Simulation summary

crystal & space group & system & functional & formation energy [eV per atom] \\
\hline
K$_2$MgZrSe$_3$S & C2/m & C2/m site ordering, fraction of unlike pairs = 50% & GGA-PBEsol & -1.35 \\
HgSnGePAs & Pm & - & PET-MAD-S 1.6 (machine-learned potential) & 0.00 \\